DFT results

When Al1 I3 P3 Pt4 Tl1 (P3m1) is calculated with PW91 (remark: doubtful: it includes the strain energy of another functional's geometry), the ΔE_mix vs. P3m1 Pt4Tl2P3I3 and P3m1 Pt4Al2P3I3 is 34.16 meV/atom.